Simulation summary

compound & case & functional & remark & result \\
\hline
F-modified Si(100) (10.2 F atoms/nm² added to the clean p(2×2) buckled-dimer surface) & recoil ejection of SiF2 from the surface, SiF2 with 2 Si-Si bonds to the surface given 5.413 eV of translational energy straight out along the normal, its Si starting 1.49 Å under the highest atom, single run in a 1.18 nm² cell at 0 K & r²SCAN molecular dynamics & - & surface-normal KE of SiF2 at 14.33 fs 4.49 eV; surface-normal KE of SiF2 at 28.68 fs 2.99 eV; surface-normal KE of SiF2 at 48.59 fs 1.39 eV; surface-normal KE of SiF2 at 87.82 fs 0.22 eV; surface-normal KE of SiF2 at 149.93 fs 0.32 eV; surface-normal KE of SiF2 at 198.97 fs 0.40 eV \\
α-quartz SiO2(0001) with 9.7 geminal silanols per nm², then modified (OH replaced by F: 6.3 per nm²) & recoil ejection of SiF2 from the surface, recoil: 17.77 eV to whole SiF2, direction: outward normal, Si-O bonds to surface: 2, depth of group's Si below highest atom: 1.28 Å, cell: 1.44 nm², temperature: 0 K, one trajectory & r²SCAN molecular dynamics & may be off, as the trajectory didn't conserve energy well & surface-normal KE of SiF2 at 278.23 fs 0.19 eV; surface-normal KE of SiF2 at 344.23 fs 0.37 eV \\